First-principles data

At the r2SCAN+rVV10 shifted to the HSE06 gap level, monoclinic Bi3SbSe3 in P21/m shows a refractive index at 589 nm (at 15° from c) of 2.11, a refractive index at 589 nm (along b) of 2.78 and a refractive index at 589 nm (at 13° from a) of 3.11.